Simulation summary

formula; space group; theory; min ω_opt(Γ) [1/cm]; highest optical phonon frequency for q → 0 including the nonanalytic term [1/cm]
Cs2CdSn4; Imm2; r²SCAN+rVV10; 26; 185